Calculated properties

| formula | symmetry | case | theory | K0 [GPa] |
|---|---|---|---|---|
| Y₂Se₃ (diyttrium triselenide) | P3̄m1 | - | LDA+SOC | 65 |
| TlY₃C | Pm3̄m | on the lattice of Sc3TlC | PET-OMat-S (machine-learned potential) | 168 |
| CdCsCl₂Br | P4/mmm | - | PET-OMAD-S+D3(BJ) (machine-learned potential) | 36 |
| Mg2ZrTaN4 | Imma | Imma order with 62% unlike pairs | PBEsol | 231 |